Calculated properties

| formula | system | method | remark | result |
|---|---|---|---|---|
| low-density a-InGaZnO4 (ρ = 4.75 g/cm³) | Zn atom (neighbours O at 1.96, 2.00, 2.01 and 2.02 Å; nearest metal Zn at 2.87 Å; 3.45 Å from the defect) at an O vacancy holding one H (charge 0; as H on metal; the missing O was bonded to 2 In and 1 Zn; nearest metals In at 2.1 Å, Zn at 2.5 Å, In at 2.5 Å, Zn at 2.6 Å and Zn at 3.7 Å) | LAK on r2SCAN geometries | a learned potential made the glass; this form is never the stable one in HSE06 | l = 0 component of the spin population in the atom's PAW augmentation sphere 0.002 electrons; atomic p spin population (PAW sphere) 0.002 electrons; nd↑ − nd↓ in the atom's PAW sphere 0.001 electrons |
| amorphous ternary oxide containing gallium and zinc in a mole ratio of 5 to 1 | O atom (neighbours Ga at 1.85 Å (which has 4 O), Ga at 1.86 Å (3 O), Ga at 1.89 Å (4 O); 2.87 Å from the defect) at an O vacancy holding one H (charge 0; as H on metal; the missing O was bonded to 3 Ga; nearest metals Ga at 1.6 Å, Ga at 1.7 Å, Ga at 2.3 Å, Ga at 3.3 Å and Ga at 3.4 Å) | r²SCAN | a learned potential made the glass; this form is never the stable one in HSE06 | l = 0 component of the spin population in the atom's PAW augmentation sphere 0.005 electrons; atomic p spin population (PAW sphere) 0.023 electrons |